Calculated properties

Crystal & Symmetry & System & Theory & Result \\
\hline
Cu$_7$PtIn & Imm2 & - & BLYP & density of states N(E) averaged over approximately E$_F$ ± 0.2 eV 0.320 states/eV per atom \\
CoNi$_3$Cu$_4$ & I4/mmm & at 15 GPa & DFT-HSE06 & density of states N(E) averaged over approximately E$_F$ ± 0.2 eV 0.349 states/eV per atom; near-E$_F$ spin polarization -39.11 %; highest spin magnetic moment among all atomic sites 2.246 μB \\
D022 TaPd$_3$ & I4/mmm & uniaxially strained by +2.4% along [100], zero transverse strain & DFT-r2SCAN & density of states N(E) averaged over approximately E$_F$ ± 0.2 eV 0.356 states/eV per atom; mean magnitude of the group velocity on the Fermi surface 5.397 10⁵ m/s; E$_{strain}$ 8.062 meV per atom; longitudinal stress in uniaxial tension (+) or compression (−) 6.836 GPa \\
La$_2$Au$_2$CuPt$_3$ & Cm & - & vdW-DF3-opt2 & density of states N(E) averaged over approximately E$_F$ ± 0.2 eV 0.330 states/eV per atom \\
Zr2TaMn3 & P4/mmm & -0.8% uniaxial strain along [001] & DFT-r2SCAN & density of states N(E) averaged over approximately E$_F$ ± 0.2 eV 1.158 states/eV per atom; highest spin magnetic moment among all atomic sites 2.938 μB \\
L21 Ni$_2$CuSn & - & - & DFT-HSE06 & density of states N(E) averaged over approximately E$_F$ ± 0.2 eV 0.369 states/eV per atom; mean magnitude of the group velocity on the Fermi surface 9.108 10⁵ m/s \\
WAg2Ni2 & C2/m & -2% biaxial strain in the (001) plane & mBEEF & density of states N(E) averaged over approximately E$_F$ ± 0.2 eV 0.388 states/eV per atom \\
Ti$_2$CN & C2/m & [100] axis strained uniaxially by +3% & WC & density of states N(E) averaged over approximately E$_F$ ± 0.2 eV 0.337 states/eV per atom \\